NbRu3O8 in Cmmm (+2% biaxial strain in the (100) plane) was studied in GGA-PBE, where its DOS within ~0.4 eV of EF equals 0.564 states/eV per atom and its half-trace of the in-plane stress tensor (compression negative) equals 8.894 GPa.
Fe2Ga in Cmmm (on the lattice of Fe2Sn) was studied in GGA-PBEsol, where its DOS within ~0.4 eV of EF equals 1.025 states/eV per atom and its largest local magnetic moment (spin contribution) equals 2.089 μ_B.
Within GGA-PBE, cubic perovskite RbCoF3 (remark: doubtful) is found to have a DOS within ~0.4 eV of EF of 0.770 states/eV per atom.
hafnium zirconium titanium selenide (HfZrTi2Se8) in Pmm2, #25 (+2% (001) biaxial strain, out-of-plane dimension fixed) was studied in r²SCAN (remark: doubtful: the average over energy may be far from the value at the Fermi level itself, and can even change the other way), where its DOS within ~0.4 eV of EF equals 0.222 states/eV per atom.
magnesium nickel chromium oxide (MgNiCr4O8) in F-43m, #216 was studied in LDA (remark: doubtful), where its DOS within ~0.4 eV of EF equals 0.616 states/eV per atom and its spin polarization near the Fermi level equals 18.18 %.
Mg2Cu4S3Se3 in P3m1, #156 was studied in r²SCAN, where its DOS within ~0.4 eV of EF equals 0.664 states/eV per atom.
Within GGA-PBEsol, HfTa5N6 in P-6m2 is found to have a DOS within ~0.4 eV of EF of 0.209 states/eV per atom.
intermetallic Pd2Ni3 in C2/m, #12 (in the ferromagnetic phase) was studied in PW91, where its DOS within ~0.4 eV of EF equals 1.497 states/eV per atom, its spin polarization near the Fermi level equals -64.69 % and its largest local magnetic moment (spin contribution) equals 0.810 μ_B.
Within GGA-PBEsol, MnPO4 in Cmcm, #63 is found to have a DOS within ~0.4 eV of EF of 0.143 states/eV per atom, a spin polarization near the Fermi level of 99.92 % and a largest local magnetic moment (spin contribution) of 3.192 μ_B.
La2Ag2ZnSn in Pc (on the lattice of La2Pd2ZnSn) was studied in vdW-DF, where its DOS within ~0.4 eV of EF equals 0.711 states/eV per atom.
intermetallic AuAg9In2 in Cmmm, #65 (shear strain of +1.12% between the [001] and [010] directions) was studied in GGA-PBE, where its DOS within ~0.4 eV of EF equals 0.297 states/eV per atom, its E_strained − E_unstrained equals 0.248 meV per atom and its tangential stress equals 0.367 GPa.
CsKNO8I in I-4m2 was studied in revPBE (remark: doubtful: the average over energy may be far from the value at the Fermi level itself, and can even change the other way), where its DOS within ~0.4 eV of EF equals 0.639 states/eV per atom.
YSc2N3 in P-3m1 was studied in LDA, where its DOS within ~0.4 eV of EF equals 0.043 states/eV per atom.
Within GGA-PBE, intermetallic Fe6Co6PtNi in P4mm, #99 (+0.5% (100) biaxial strain) is found to have a DOS within ~0.4 eV of EF of 0.853 states/eV per atom, a spin polarization near the Fermi level of -59.79 %, a largest local magnetic moment (spin contribution) of 2.807 μ_B, an E_strained − E_unstrained of 0.370 meV per atom and a half-trace of the in-plane stress tensor (compression negative) of 0.970 GPa.
VSn4S9Se in P3m1, #156 (-2.4% (0001) biaxial strain) was studied in GGA-PBEsol, where its DOS within ~0.4 eV of EF equals 0.163 states/eV per atom, its spin polarization near the Fermi level equals 73.05 % and its largest local magnetic moment (spin contribution) equals 1.122 μ_B.
Si8CGe7 in Amm2, #38 was studied in r²SCAN, where its DOS within ~0.4 eV of EF equals 0.048 states/eV per atom.
ZrWNi in Imma (spins ferromagnetic) was studied in GGA-PBEsol, where its DOS within ~0.4 eV of EF equals 1.232 states/eV per atom, its largest local magnetic moment (spin contribution) equals 0.002 μ_B and its spin polarization near the Fermi level equals -0.33 %.
Within LDA (VWN), NbW3S7Se in P3m1, #156 (+2% [1-100] uniaxial strain) is found to have a DOS within ~0.4 eV of EF of 0.192 states/eV per atom.
In2Al4N3Sb3 in P3m1, #156 was studied in r²SCAN+rVV10, where its DOS within ~0.4 eV of EF equals 0.255 states/eV per atom.
intermetallic WCu5 in R-3c, #167 was studied in r²SCAN, where its DOS within ~0.4 eV of EF equals 0.644 states/eV per atom.
Within LDA, Mo3ReS4Se4 in Pm (-2.4% biaxial strain in the (001) plane) is found to have a DOS within ~0.4 eV of EF of 0.222 states/eV per atom.
TiNbVN3 in C2 was studied in revTPSS, where its DOS within ~0.4 eV of EF equals 0.513 states/eV per atom, its spin polarization near the Fermi level equals 12.72 % and its largest local magnetic moment (spin contribution) equals 1.002 μ_B.
intermetallic CaTiCo10 in P6/mmm, #191 was studied in GGA-PBE (remark: doubtful), where its DOS within ~0.4 eV of EF equals 1.320 states/eV per atom, its spin polarization near the Fermi level equals -70.39 % and its largest local magnetic moment (spin contribution) equals 1.721 μ_B.
niobium tungsten molybdenum selenide (Nb2WMoSe8) in Imm2, #44 was studied in LDA, where its DOS within ~0.4 eV of EF equals 0.396 states/eV per atom.